First-principles data

Formula	Symmetry	System	Theory	Remark	Result
NbRuCoAg	Pmmm	Pt substituting for Ru, 25% Pt	WC	-	DOS near EF (about ±0.4 eV) 0.726 states/eV per atom; net magnetic moment of the simulation cell (spin only) 0.840 μB; maximum site-projected spin moment 0.262 μB
rock-salt ScS	Fm-3m	-	HSE	-	DOS near EF (about ±0.4 eV) 0.439 states/eV per atom
Rh2AsSb	P21/c	-	r2SCAN+SOC	-	DOS near EF (about ±0.4 eV) 0.448 states/eV per atom
TiZrAs₂TeSe	Imm2, No. 44	-	LDA	-	DOS near EF (about ±0.4 eV) 0.227 states/eV per atom
Rh₇Yb₄Ge₆	Im3̄m, No. 229	neutral Rh monovacancy (V_Rh) (4-fold site), calculated in a cell of 34 atoms	r²SCAN	4f moments left out	DOS near EF (about ±0.4 eV) 0.344 states/eV per atom; net magnetic moment of the simulation cell (spin only) 0.001 μB; maximum site-projected spin moment 0.000 μB
AlHf₂N	R3̄m, No. 166	neutral Al interstitial (Alᵢ), calculated in a cell of 28 atoms	r2SCAN+SOC	-	DOS near EF (about ±0.4 eV) 0.407 states/eV per atom
NbSr₂O₄	I4/mmm, No. 139	neutral O monovacancy (V_O) (next to 1 Nb), calculated in a cell of 35 atoms	r2SCAN+D3(BJ)	-	DOS near EF (about ±0.4 eV) 0.299 states/eV per atom
Cu2Ti3CrS8	R-3m	Sb substituting for S (next to 1 Cu and 3 Ti), 1 in 16	r²SCAN	not the ground state	DOS near EF (about ±0.4 eV) 0.365 states/eV per atom; maximum site-projected spin moment 2.885 μB